Simulation summary

When O on F's site in Y(SeO3)F in P21/m is calculated with r2SCAN with HSE06 band edges, the (0/+1) donor level above the valence band is 0.52 eV, the donor ionization energy (0/+1) is 4.98 eV, the acceptor ionization energy (-1/0) is 1.55 eV and the (-1/0) acceptor level below the conduction band is 3.95 eV.
When a Ni atom occupying a Ti lattice site (Ni_Ti) in lead zirconate titanate 50/50 in R3m (in the growth regime where the defect forms most readily) is calculated with r2SCAN with HSE06 band edges, the midgap formation energy is -0.08 eV.
We ran DFT-r2SCAN on the 197Au Mössbauer spectrum of Zr2AuIn in P4/mmm and found that its ΔEQ(Au) is -1.90 mm/s, its electric field gradient Vzz at Au is -18.0 ×10²¹ V/m² and its Au quadrupolar asymmetry parameter ηQ is 0.00.
When Ag2CdSiTe3S in Cm is calculated with r2SCAN+rVV10, the rms vibrational amplitude of Ag in the a direction at 298 K is 0.198 Å, the RMS atomic displacement (Ag, b axis, 298 K) is 0.202 Å, the root-mean-square displacement of silver along the c axis at 298 K is 0.194 Å, the rms vibrational amplitude of Cd in the a direction at 298 K is 0.157 Å, the RMS atomic displacement (Cd, b axis, 298 K) is 0.147 Å and the root-mean-square displacement of cadmium along the c axis at 298 K is 0.167 Å.
We ran DFT-r2SCAN on Al2AuHf in P4/mmm and found that its electric field gradient Vzz at Hf is 3.83 ×10²¹ V/m², its Hf quadrupolar asymmetry parameter ηQ is 0.00, its Hf NQCC (absolute value) is 312 MHz, its highest-frequency Hf NQR line is 66.9 MHz, its electric field gradient Vzz at Au is 20.4 ×10²¹ V/m² and its Au quadrupolar asymmetry parameter ηQ is 0.00.
We ran r2SCAN+SOC on In4IrCa in Pmma (remark: The undoped crystal's own electrons and holes change the coefficient by 10 μV/K or more up to 10²¹ per cm³ at 300 K, up to 10²¹ at 600 K and up to 10²¹ at 900 K, and the second set's often at heavier doping and lower temperature too. Those values hang on the overlap, and on giving electrons and holes the same relaxation time. HSE06 gives these bands no gap) and found that its undoped Seebeck coefficient α at 300 K (scattering rate ∝ DOS) is -7 μV/K and its undoped Seebeck coefficient α at 600 K (scattering rate ∝ DOS) is -15 μV/K.
We ran HSE06+SOC on holes in Cu2ZnO4 in I41/amd and found that its thermoelectric power (TEP) at 300 K with doping of 1e+18 per cubic centimetre is 814 μV/K, its thermoelectric power (TEP) at 300 K with doping of 1e+19 per cubic centimetre is 615 μV/K, its thermoelectric power (TEP) at 300 K with doping of 1e+20 per cubic centimetre is 417 μV/K and its thermoelectric power (TEP) at 300 K with doping of 1e+21 per cubic centimetre is 218 μV/K.
When the P-3m1 hafnium disulfide (0001)/R-3m Bi2GeTe4(0001) interface is calculated with r2SCAN+rVV10 with HSE06 band edges (remark: this method missed its lab check), the conduction band offset (HfS2 relative to Bi2GeTe4) is 0.03 eV.
We ran r2SCAN+rVV10 on Ba3PdBi in P21/m and found that its product of resistivity and electron mean free path along the least favourable axis is 658 ×10⁻¹⁶ Ω m².
When p-type conduction in Li3NaSi6 in Pnma is calculated with r2SCAN+SOC (remark: The undoped crystal's own electrons and holes change the coefficient by 10 μV/K or more up to 10¹⁸ per cm³ at 300 K, up to 10¹⁹ at 600 K and up to 10²⁰ at 900 K, and the second set's often at heavier doping and lower temperature too. Those values hang on the gap, and on giving electrons and holes the same relaxation time. r2SCAN usually makes a gap too narrow. HSE06 gives these bands a gap of 0.47 eV), the maximum PF/τ at 900 K is 15 ×10¹⁰ W/(m K² s).
When AgVSb in P4/nmm is calculated with r2SCAN+SOC, the magnetocrystalline anisotropy coefficient is -0.018 MJ/m³ and the E_MCA is -0.0068 meV per magnetic atom.
We ran r2SCAN+SOC on electron transport in BiTeSe3 in P2_1/m (remark: The undoped crystal's own electrons and holes change the coefficient by 10 μV/K or more up to 10²¹ per cm³ at 300 K, up to 10²¹ at 600 K and up to 10²¹ at 900 K, and the second set's often at heavier doping and lower temperature too. Those values hang on the overlap, and on giving electrons and holes the same relaxation time. r2SCAN can close a real gap. HSE06 gives these bands no gap) and found that its maximum PF/τ at 300 K is 0.097 ×10¹⁰ W/(m K² s), its maximum PF/τ at 600 K is 0.089 ×10¹⁰ W/(m K² s) and its maximum PF/τ at 900 K is 0.14 ×10¹⁰ W/(m K² s).
We ran DFT-HSE06 on a Ga atom occupying a Si lattice site (Ga_Si) in beta-triboron silicide (8h site at (0, 0.15, 0.0)) and found that its (0/+1) donor level above the valence band is 0.25 eV, its donor ionization energy (0/+1) is 1.93 eV, its acceptor ionization energy (-1/0) is 0.91 eV and its (-1/0) acceptor level below the conduction band is 1.26 eV.
When vanadium dioxide fluoride in Pnma is calculated with r2SCAN+rVV10 and r2SCAN, the polaron-renormalized electron effective mass is 16 mₑ and the effective mass of the hole polaron is 9.4 mₑ.
When a F atom occupying an O lattice site (F_O) in NbGaBa2O6 in Fm-3m (in the growth regime where the defect forms most readily) is calculated with r2SCAN with HSE06 band edges (remark: further charges may be stable), the midgap formation energy is -0.18 eV.
When Al5Sb3Te3 in Pmm2 is calculated with r2SCAN+rVV10, the rms vibrational amplitude of Al in the a direction at 298 K is 0.113 Å, the RMS atomic displacement (Al, b axis, 298 K) is 0.108 Å, the root-mean-square displacement of aluminum along the c axis at 298 K is 0.114 Å, the rms vibrational amplitude of Sb in the a direction at 298 K is 0.104 Å, the RMS atomic displacement (Sb, b axis, 298 K) is 0.102 Å and the root-mean-square displacement of antimony along the c axis at 298 K is 0.105 Å.